Calculated properties

Al2CTe (space group R3m), (11-20) slab, 9.1 Å film by hybrid DFT (HSE06) => ionization potential 4.8 eV
W3MoSSe7 (space group P3m1), neutral tungsten vacancy (VW) (site 2 of 3), 36-atom cell, from the pure elements by PBE+D3(BJ) => energy of formation 4.9 eV
Zn6S4SeTe (space group P3m1), antimony-for-tellurium substitution (SbTe), 1 in 4 by PET-OMat-S (machine-learned potential) => ΔE_sub 1.1 eV
SrTeO3 (space group P2_1/m) by DFT (r2SCAN) => electron effective mass m* 1.22 m₀
InN, (11-20) slab, 7.1 Å film by DFT (PBEsol) => E_vac − E_CBM 4.9 eV; vs experiment: InN (P63mc): electron affinity 5.8 eV (approximate)
3R-CaSi2, neutral calcium vacancy (VCa), under -1.2% of biaxial strain in the (0001) plane, 48-atom cell by DFT (PBEsol) => N(E) within ~0.4 eV of EF 0.190 states/eV per atom
NaTl-type LiZn (space group Fd-3m), (111) slab, 14.2 Å film by revPBE => work function Φ 2.4 eV
SnPtSe4 (space group P2/m), sheet, 2 layers by DFT-LDA => ionization potential 5.5 eV